First-principles data

SrPt2In7 (I4/mmm) by r²SCAN => resistivity times mean free path along worst axis 20.1 ×10⁻¹⁶ Ω m²
Sr₂Al₃Ge (No. 166) by r²SCAN => resistivity times mean free path along worst axis 20.5 ×10⁻¹⁶ Ω m²
ScTi₂Al₂ (No. 127) by r²SCAN => resistivity times mean free path along worst axis 34.6 ×10⁻¹⁶ Ω m²
Sc₆Ge₂SiSe₃ (No. 12) by r²SCAN => resistivity times mean free path along worst axis 55.3 ×10⁻¹⁶ Ω m²
Sn₆TeSe₂S₃ (No. 12) by r2SCAN+rVV10 => resistivity times mean free path along worst axis 480 ×10⁻¹⁶ Ω m²
HfMo3Mn8 (P3m1) by r²SCAN => resistivity times mean free path along worst axis 50.0 ×10⁻¹⁶ Ω m²
FeCo5 (Cmmm) by r²SCAN => resistivity times mean free path along worst axis 9.27 ×10⁻¹⁶ Ω m², spin polarisation of current 53 %
Ca3Sc2Bi4 (C2/m) by r2SCAN+rVV10 => resistivity times mean free path along worst axis 378 ×10⁻¹⁶ Ω m²
ZrCoBN (No. 129) by r²SCAN => resistivity times mean free path along worst axis 10.4 ×10⁻¹⁶ Ω m²
LaNiGa₂Al₄ (No. 123) by r²SCAN => resistivity times mean free path along worst axis 29.6 ×10⁻¹⁶ Ω m²
Ni₅Pt₇ (No. 2) by r²SCAN => resistivity times mean free path along worst axis 11.4 ×10⁻¹⁶ Ω m², spin polarisation of current 34 %
Ti5CuBi3 (P63/mcm) by r²SCAN => resistivity times mean free path along worst axis 32.2 ×10⁻¹⁶ Ω m²
V₂Te₃Se (No. 6) by r2SCAN+rVV10 => resistivity times mean free path along worst axis 102 ×10⁻¹⁶ Ω m²
Sc5Si2Bi (I4/mcm) by r²SCAN => resistivity times mean free path along worst axis 34.8 ×10⁻¹⁶ Ω m², spin polarisation of current 16 %
Zr₂Au₃Zn₃ (No. 160) by r²SCAN => resistivity times mean free path along worst axis 25.3 ×10⁻¹⁶ Ω m²
Mg₉Ag₁₁In₄ (No. 65) by r²SCAN => resistivity times mean free path along worst axis 20.2 ×10⁻¹⁶ Ω m²
Bi2MgIrO6 (P21/c) by r²SCAN => resistivity times mean free path along worst axis 386 ×10⁻¹⁶ Ω m², spin polarisation of current -100 %
ScRu6Ga5 (Cmmm) by r²SCAN => resistivity times mean free path along worst axis 11.2 ×10⁻¹⁶ Ω m², spin polarisation of current 5 %
Rb2CaZn3F12 (R-3m) by r²SCAN => resistivity times mean free path along worst axis 397 ×10⁻¹⁶ Ω m², spin polarisation of current -100 %
NbNi₂Pt₂ (No. 15) by r²SCAN => resistivity times mean free path along worst axis 19.3 ×10⁻¹⁶ Ω m²
ZrTi₂NiPd₃As₄ (No. 6) by r²SCAN => resistivity times mean free path along worst axis 157 ×10⁻¹⁶ Ω m²
MgPd₄ (No. 87) by r²SCAN => resistivity times mean free path along worst axis 16.1 ×10⁻¹⁶ Ω m²
RhZnSn (P4/nmm) by r²SCAN => resistivity times mean free path along worst axis 12.6 ×10⁻¹⁶ Ω m²
NbFe₂Ir (No. 123) by r²SCAN => resistivity times mean free path along worst axis 9.26 ×10⁻¹⁶ Ω m²